Calculated properties

Calculations on Ba1 In1 O6 Sr1 V1 (space group F-43m, No. 216) with DFT-HSE06 (remark: doubtful: it includes the strain energy of another functional's geometry) yield a heat of formation of -2.5 eV atom⁻¹.

With DFT-PBEsol, we obtain for Ga2 Ir1 O6 (space group Pnnm, No. 58) (-2% uniaxial strain along [100]) an average DOS within approximately ±0.4 eV of the Fermi level of 0.488 states/eV per atom, a strain energy of 1.320 meV per atom and a uniaxial stress σ (positive in tension) of -1.671 GPa.

With DFT-PBEsol, we obtain for Hf1 N2 V2 (space group Immm, No. 71) a B0 of 244 GPa.

With PET-OMAD-S (machine-learned potential), we obtain for Cd2 Hg2 Mg1 Se5 (space group I-4m2, No. 119) a lowest zone-center optical phonon frequency (negative if imaginary) of 18.98 cm^-1.